When tetragonal Au5Al [P4/mmm] (+1.6% biaxial strain in the (001) plane) is calculated with GGA-PBEsol (remark: doubtful), the E_strain is 4.082 meV/atom. When monoclinic Sr4CrFeO6 [C2/m] (+0.8% uniaxial strain along [001]) is calculated with vdW-DF2 (remark: doubtful), the E_strain is 0.008 meV/atom and the stress along the uniaxial loading direction (positive for tension) is -0.103 GPa. When monoclinic In4N3P [Cm] (+1.6% biaxial strain in the (001) plane) is calculated with r²SCAN, the E_strain is 4.736 meV/atom and the average in-plane stress (σxx + σyy)/2 (tensile > 0) is 2.800 GPa. When orthorhombic Cs2Cu2ZrTe4 [C222] (-0.75% biaxial strain in the (001) plane) is calculated with WC, the E_strain is 0.664 meV/atom and the average in-plane stress (σxx + σyy)/2 (tensile > 0) is -0.451 GPa. When trigonal ordered Mg0.5Zn0.5O [P3m1] (+1.5% uniaxial strain along [11-20]) is calculated with rigid-ion Morse (force field), the E_strain is 0.721 meV/atom and the stress along the uniaxial loading direction (positive for tension) is 1.266 GPa. When rhombohedral Na2CrO4 (sodium chromate) [R-3] (-1% biaxial strain in the (0001) plane) is calculated with GGA-PBEsol, the E_strain is 0.634 meV/atom and the average in-plane stress (σxx + σyy)/2 (tensile > 0) is -0.674 GPa. We ran PET-OMat-S (machine-learned potential) on tetragonal Sc3IrZn2 [I4/mmm] (+2% biaxial strain in the (001) plane) and found that its E_strain is 6.154 meV/atom and its average in-plane stress (σxx + σyy)/2 (tensile > 0) is 2.751 GPa. We ran PET-OMAD-S (machine-learned potential) on Ti5Al2C3 MAX phase (+2% uniaxial strain along [11-20], other dimensions held) and found that its E_strain is 4.612 meV/atom and its stress along the uniaxial loading direction (positive for tension) is 5.598 GPa. When hexagonal Ru2B3 [P6_3/mmc] (-1% biaxial strain in the (11-20) plane) is calculated with PET-MAD-S 1.6 (machine-learned potential), the E_strain is 4.011 meV/atom and the average in-plane stress (σxx + σyy)/2 (tensile > 0) is -6.856 GPa. When MnP-type nickel germanide (-0.5% uniaxial strain along [001]) is calculated with PET-OMAD-S (machine-learned potential), the E_strain is 0.117 meV/atom and the stress along the uniaxial loading direction (positive for tension) is -0.561 GPa. When orthorhombic ordered In0.2Ga0.8P0.4As0.6 [Imm2] (-2% uniaxial strain along [010]) is calculated with PET-OMat-S (machine-learned potential), the E_strain is 3.110 meV/atom and the stress along the uniaxial loading direction (positive for tension) is -2.132 GPa. We ran SCAN on orthorhombic LaSO [Cmce] (-3.6% biaxial strain in the (010) plane, other dimensions held) and found that its E_strain is 38.79 meV/atom and its average in-plane stress (σxx + σyy)/2 (tensile > 0) is -9.371 GPa. When tetragonal TiNbV2N4 [P4/mmm] (+2% biaxial strain in the (110) plane, other dimensions held) is calculated with GFN1-xTB (tight binding), the E_strain is 9.568 meV/atom and the average in-plane stress (σxx + σyy)/2 (tensile > 0) is 8.383 GPa. When tetragonal Sr2Zn3Al5 [P-4m2] (-1.5% biaxial strain in the (110) plane) is calculated with PET-OMAD-S (machine-learned potential), the E_strain is 3.172 meV/atom and the average in-plane stress (σxx + σyy)/2 (tensile > 0) is -1.711 GPa. We ran CHGNet 0.3.0 (machine-learned potential) on monoclinic Pt4MgGa5 [Cm] (+1% uniaxial strain along [001]) (remark: doubtful: it relaxed to a cell whose proportions differ from the given one's by over 8%) and found that its E_strain is 0.072 meV/atom and its stress along the uniaxial loading direction (positive for tension) is 0.115 GPa. When YPd5Al4 [P4/mmm] (+1.5% uniaxial strain along [100]) is calculated with r²SCAN (remark: doubtful: the k-mesh, or the interpolation on it, may be too coarse), the E_strain is 1.250 meV/atom and the stress along the uniaxial loading direction (positive for tension) is 1.711 GPa.